When V2SiO5 (space group #141) is calculated with DFT-PBEsol, the cell volume per atom is 11.0 A^3/atom.
We ran mBEEF on SnAgSb2 (space group #65) and found that its cell volume per atom is 25.5 A^3/atom.